First-principles data

At the PBEsol on r2SCAN+rVV10 geometries level, an unsupported 6-cation-layer ZrO2 (001) slab cleaved from the monoclinic P21/c phase (2×1, no adsorbates, 1 Ba_Zr + 1 V_O / 54 Å², dopants in the outermost cation layer) (remark: not checked against measurements) shows a solution energy per Ba, taking up rock-salt BaO and giving off monoclinic ZrO2 of -1.463 eV per Ba and a doping-induced change in the vacuum level difference (dopant-side surface minus opposite surface) of -2.12 eV.